Computed values

| Formula | System | Functional | Remark | Activation energy from the adsorbed reactant [eV] |
|---|---|---|---|---|
| IrO(chd)* dissociation to IrO* + chd* on the (100) surface of iridium | chd: 1,3-cyclohexadiene | rev-vdW-DF2 | this method missed its lab check; the barrier may be far too high, as the path may not begin at the reactant's lowest pose; DFT didn't follow the whole path; the saddle is mainly another motion than the bond's breaking | 1.39 |